Calculated properties

tetragonal (P42/nmc) HfO2 with Si on 6.25% of the cation sites, clamped to the polar phase's (001) plane at -2% biaxial strain, in its own lowest orientation, one quasi-random Hf30Si2O64 cell by r2SCAN+rVV10 (remark: the tetragonal cell is distorted, and is tetragonal only on average) -> mean Bader charge of Si 3.31 e, mean Bader charge of Hf 2.73 e, mean Bader charge of O -1.38 e
Si:Hf₀.₅Zr₀.₅O₂ in the antipolar Pbca phase, 6.25 cation% Si, clamped to the polar phase's (111) plane at 0% biaxial strain, in its own lowest orientation, one quasi-random Hf15Zr15Si2O64 cell by r2SCAN+rVV10 -> mean Bader charge of Si 3.27 e, mean Bader charge of Hf 2.73 e, mean Bader charge of Zr 2.69 e, mean Bader charge of O -1.37 e
Si:ZrO₂ in the antipolar Pbca phase, 6.25 cation% Si, clamped to the polar phase's (001) plane at -1% biaxial strain, in its own lowest orientation, one quasi-random Zr30Si2O64 cell by r2SCAN+rVV10 -> mean Bader charge of Si 3.27 e, mean Bader charge of Zr 2.69 e, mean Bader charge of O -1.36 e